First-principles data

formula  symmetry  case  theory  remark  result  measured
monoclinic Sc5ZrP6  C2/m, monoclinic  (010) slab, 11.1 Å thick film  vdW-DF-cx  doubtful: it includes the strain energy of another functional's geometry  surface energy 1.85 J/m²  -
triclinic H3Sn2PCO3Cl2  P-1, triclinic  -  hybrid DFT (HSE06)  -  computed widest gap near the Fermi level 4.228 eV; computed gap between filled and empty levels 4.228 eV  -
CdI2-type SiS2  -  selenium replacing sulfur, 3.12% Se-doped  M11  -  computed widest gap near the Fermi level 6.420 eV; computed gap between filled and empty levels 6.420 eV  -
orthorhombic Pt6Ni5Si  Cmmm, orthorhombic  (010) slab, 11.5 Å thick film  DFT (r2SCAN)  -  mean distance to the nearest neighbour 2.551 Å; distance between the film's outermost nuclei 9.962 Å; shortest distance between two atoms 2.514 Å  -
cubic PdP3  Im-3, cubic  -  r2SCAN+D3(BJ)-ATM+SOC  -  density of states within about 0.4 eV of the Fermi level 0.382 states/eV per atom  -
CdZn5S6  R3  Cl substituting for S (site 4 of 4), 1 in 12  hybrid DFT (HSE06)  -  computed widest gap near the Fermi level 2.635 eV; computed gap between filled and empty levels 0.000 eV  -
tetragonal Ca2Zn7Ga  P-4m2, tetragonal  -  hybrid DFT (HSE06)  -  energy of formation -0.22 eV per atom  -
monoclinic HfZr3S3Se5  Cm, monoclinic  -  r2SCANh  -  computed widest gap near the Fermi level 1.235 eV; computed gap between filled and empty levels 1.235 eV  -
triclinic Ga2Al2NP3  P1, triclinic  neutral phosphorus vacancy (site 2 of 3), 32-atom cell, chemical potentials of the pure elements  hybrid DFT (HSE06)  doubtful: it includes the strain energy of another functional's geometry  defect formation energy 2.99 eV  -
Ga5As3Sb2  I-4m2  (100) surface, 8.3 Å film  HISS  -  computed band gap 1.44 eV  GaAs0.6Sb0.4 (alloy, F-43m): band gap = 0.95 eV (298 K, E0 transition; flash-evaporated films and bulk samples, optical measurement)
tetragonal Nb3B2  P4/mbm, tetragonal  (101) slab, 7.2 Å thick film  HISS  -  density of states within about 0.2 eV of the Fermi level 0.351 states/eV per atom  -
PtFeO2  R-3m  (11-20) surface, 6.9 Å film  hybrid DFT (HSE06)  -  work function 4.22 eV  -
SrMg5In2  Immm  (010) surface, 4.3 Å film  DFT (r2SCAN)  -  mean distance to the nearest neighbour 2.963 Å; distance between the film's outermost nuclei 2.881 Å; shortest distance between two atoms 2.881 Å  -
KGdTe4  P4/nbm  (100) surface, 6.7 Å film  hybrid DFT (HSE06)  -  electron affinity 3.84 eV  -
TiRh4Al5  P4/mmm  (110) surface, 4.2 Å film  HISS  -  work function 4.59 eV  -
La3RhO7  Cmcm  -  DFT (r2SCAN)  -  net moment 0.18 μB per atom  -